compound	space group	case	theory	remark	lowest plasmon energy for the electric field along the most conductive direction or averaged over directions [eV]
Zr9Cr4Fe	P63/mmc	-	r2SCAN, for the best-conducting or the mean polarisation	above a zero of ε1 at 0.89 eV that is too damped to count	16.65
hexagonal Al₃RuSc₂	P6₃/mmc, no. 194	-	r2SCAN, for the best-conducting or the mean polarisation	above a zero of ε1 at 0.33 eV that is too damped to count	16.57
monoclinic Ga₇Pt₄Tb₃	C2/m, no. 12	-	r2SCAN, for the best-conducting or the mean polarisation	above a zero of ε1 at 3.72 eV that is too damped to count	14.68
cubic Ni₂Ta₄C	Fd-3m, no. 227	-	r2SCAN, for the best-conducting or the mean polarisation	above a zero of ε1 at 0.73 eV that is too damped to count	21.34
trigonal Sc₆O	P-31m, no. 162	-	r2SCAN+rVV10, for the best-conducting or the mean polarisation	above a zero of ε1 at 0.16 eV that is too damped to count	12.91
rock-salt scandium monoselenide	Fm-3m, no. 225	-	r2SCAN, for the best-conducting or the mean polarisation	-	2.50
hexagonal Sc₄AsTe₃	P6₃/mmc, no. 194	-	r2SCAN+rVV10, for the best-conducting or the mean polarisation	above a zero of ε1 at 1.53 eV that is too damped to count	16.80
cubic YB₆ (yttrium hexaboride)	Pm-3m, no. 221	-	r2SCAN, for the best-conducting or the mean polarisation	-	1.90
Sc2TaCo3	Cmmm	-	r2SCAN, for the best-conducting or the mean polarisation	above a zero of ε1 at 1.10 eV that is too damped to count	15.23
Ti8C4N	R-3m	-	r2SCAN, for the best-conducting or the mean polarisation	above a zero of ε1 at 1.28 eV that is too damped to count	18.36
rhombohedral NbHfC₂	R-3m, no. 166	wavelength: 633, thickness: 10	r2SCAN, for the best-conducting or the mean polarisation	above a zero of ε1 at 1.76 eV that is too damped to count	17.80
tetragonal Cu₂SrSb₂	I4/mmm, no. 139	-	r2SCAN, for the best-conducting or the mean polarisation	above a zero of ε1 at 0.65 eV that is too damped to count	13.49
tetragonal Nb₂SrKO₆	P4/mmm, no. 123	-	r2SCAN+rVV10, for the best-conducting or the mean polarisation	-	1.83
orthorhombic Zr₃S₄	Cmmm, no. 65	-	r2SCAN, for the best-conducting or the mean polarisation	above a zero of ε1 at 2.62 eV that is too damped to count	20.30
MnGa2	P4/mmm	-	r2SCAN, for the best-conducting or the mean polarisation	above a zero of ε1 at 1.13 eV that is too damped to count	15.12
orthorhombic Zn₃Sr₂Ge	Pmm2, no. 25	wavelength: 1000, thickness: 10	r2SCAN, for the best-conducting or the mean polarisation	above a zero of ε1 at 0.97 eV that is too damped to count	2.76
DyBi	Fm-3m	-	r2SCAN, for the best-conducting or the mean polarisation	above a zero of ε1 at 0.55 eV that is too damped to count	12.91
hexagonal In₃Pd₂Ba	P6/mmm, no. 191	-	r2SCAN, for the best-conducting or the mean polarisation	above a zero of ε1 at 3.83 eV that is too damped to count	10.79
tetragonal BiZrMg	P4/nmm, no. 129	-	r2SCAN, for the best-conducting or the mean polarisation	above a zero of ε1 at 0.90 eV that is too damped to count	14.91
orthorhombic Ta₂ZrN₄	Cmcm, no. 63	-	r2SCAN, for the best-conducting or the mean polarisation	above a zero of ε1 at 2.25 eV that is too damped to count	15.90
monoclinic Co₂NbB	P2₁/c, no. 14	-	r2SCAN, for the best-conducting or the mean polarisation	above a zero of ε1 at 9.81 eV that is too damped to count	21.65
NdNiGa2	Cmmm	-	r2SCAN+rVV10, for the best-conducting or the mean polarisation	above a zero of ε1 at 2.08 eV that is too damped to count	13.70
orthorhombic W₂Si	Fddd, no. 70	-	r2SCAN, for the best-conducting or the mean polarisation	above a zero of ε1 at 2.21 eV that is too damped to count	23.59
Y2Ni12P7	P-6	-	r2SCAN+rVV10, for the best-conducting or the mean polarisation	above a zero of ε1 at 1.73 eV that is too damped to count	20.02